DFT results

At the PBEsol0 level, La₂Br₃I₃ [P6̄] shows a calculated minimum direct energy gap of 4.408 eV.